Simulation summary

| Crystal | Space group | System | Method | Remark | Result |
|---|---|---|---|---|---|
| SrLaSi3(001) | Cmcm, No. 63 | slab thickness = 14.1 Å | HSE | - | density of states within about 0.2 eV of the Fermi level 0.427 states/eV per atom |
| Zr2Ni2GaSb | I-42d | (110) surface, 4.2 Å film | r²SCAN | - | mean distance to the nearest neighbour 2.431 Å; distance between the film's outermost nuclei 2.572 Å; shortest distance between two atoms 2.369 Å |
| tau-MnAl | - | - | PBEsol+DMFT | - | largest lasting moment of a d shell in the paramagnet 2.503 μB; largest instantaneous moment of a d shell 2.925 μB |
| Mo2IrCo | P4/mmm | (110) surface, 3.8 Å film | PET-OMat-S (machine-learned potential) | - | surface energy 2.78 J/m² |
| TaW3S4Se4 | Pm, No. 6 | Sb(W) center (site 3 of 3), 1-in-6 replacement | optB88-vdW | doubtful: it includes the strain energy of another functional's geometry | substitution energy 4.90 eV |
| Hf3IrAl3Si2 | P31m, No. 157 | Sb(Si) center, 1-in-6 replacement | r²SCAN | - | density of states within about 0.4 eV of the Fermi level 0.578 states/eV per atom |
| NbV4W5(110) | P4/mmm, No. 123 | slab thickness = 4.4 Å | r²SCAN | - | mean distance to the nearest neighbour 2.516 Å; distance between the film's outermost nuclei 2.423 Å; shortest distance between two atoms 2.486 Å |
| Sn2PbMg2Se2Te3 | Immm, No. 71 | - | HSE | - | mean distance from Sn to its 6 nearest neighbours 3.099 Å |
| Na2CdSnS4 | I-4 | (100) surface, 16.1 Å film | GGA-PBEsol | - | mean distance to the nearest neighbour 2.491 Å; distance between the film's outermost nuclei 15.59 Å; shortest distance between two atoms 2.339 Å |
| Sr4As2ClBr | P2/m, No. 10 | - | HSE | - | mean distance from As to its 6 nearest neighbours 3.058 Å |
| SrB6(110) | Pm-3m, No. 221 | slab thickness = 8.9 Å | GGA-PBEsol | - | surface energy 3.04 J/m² |
| Nb | Im-3m, No. 229 | Ru(Nb) center, 1-in-32 replacement | r²SCAN | - | substitution energy -1.05 eV |